## Ga1 N1 (P6$_3$mc), In_Ga at a c-type screw threading dislocation, [0001] Burgers vector, [0001] line, energetically preferred core among those found, defect–defect distance along the line 10.4 Å
r2SCAN results
nearest-neighbor distance of In in bulk, q = 0: 2.11 Å
Löwdin atomic charge on In in the bulk (q = 0): 0.99 e
ΔV$_{rel}$ (bulk, q = 0): 7.5 Å3

## extra In atom in borosilicate glass with four B to 15 Si, for q = +2, averaged over cells with only the lowest-energy site of each counted
r2SCAN results
remark: this method missed its lab check; the glass is a bond-switching model
nearest-neighbor distance of In: 2.32 Å

## an extra In atom in organosilicate glass (SiCOH) with two methyl groups to three Si, charge +2, mean over cells' lowest sites
r2SCAN results
remark: this method missed its lab check; the glass is a bond-switching model
nearest-neighbor distance of In: 2.28 Å

## Si (Fd$\bar{3}$m), In substituting for Si at an undissociated 60° dislocation, Burgers vector 1/2⟨110⟩, line along ⟨110⟩, glide plane (111), core structure: glide set, with a 5/7 ring and its core atoms paired along the line, one defect per 15.4 Å of line
r2SCAN results
distance between In and its closest neighboring atom at the core, charge -1: 2.55 Å
q_Löwdin(In) at the dislocation core, defect charge q = -1: -0.04 e
distance of the lowest-energy site from the dislocation core centre, charge state -1: 3.7 Å
ΔV/V (Voronoi) of its most favorable site in the clean core (q = -1): 13.2 %

## interstitially incorporated In in amorphous Al$_2$O$_3$, for q = +3, averaged over cells with only the lowest-energy site of each counted
r2SCAN results
remark: this method missed its lab check; a learned potential made the glass
nearest-neighbor distance of In: 2.08 Å

## Mo (Im-3m), In on Mo's site at the ⟨100⟩ edge dislocation, Burgers vector ⟨100⟩, line along ⟨011⟩, glide plane (011), one defect per 8.9 Å of line
PBEsol results
nearest-neighbor distance of In at the dislocation core: 2.92 Å
Loewdin partial charge of the indium atom at the dislocation core: -0.87 e
lowest-energy site to core center distance: 3.1 Å
excess Voronoi volume of its most stable site in the clean dislocation core: 18.1 %